Simulation summary

Within r2SCAN with HSE06 band edges, the Liᵢ defect in cubic lanthanum oxide (space group Ia3̄) (remark: a lower state may be missing; a further charge may be stable) is found to have a maximum stable charge state, q_max of 1 e and a lowest value of q among the stable charge states of 0.00 e.